DFT results

crystal; case; theory; remark; PL peak position for radiative electron capture by the +2 charge state [eV]
alpha-TeO2; point defect Cu_i; r²SCAN with HSE06 band edges; "a lower state may be missing; such peaks were too low in GaN"; 1.75